Computed values

Within GGA-PBEsol, Ag5Ge (Amm2) (on the lattice of Ag5Si) is found to have a mean density of states in a window of roughly ±0.2 eV centred on EF of 0.324 states/eV per atom.
ZnY2Pd3 (P4/mmm) (+2% biaxial strain in the (001) plane) was studied in LAK (remark: doubtful: the k-mesh, or the interpolation on it, may be too coarse), where its mean density of states in a window of roughly ±0.2 eV centred on EF equals 0.474 states/eV per atom.